Simulation summary

Within r²SCAN, hexagonal LaNi4Si [P-6m2] is found to have a ρ of 7.77 g/cc, an E_compound − E_competing phases of 59 meV atom⁻¹, a cohesive energy (E_coh) of 4.98 eV per atom and an electronic density of states at the Fermi level N(EF) of 0.44 per eV per atom.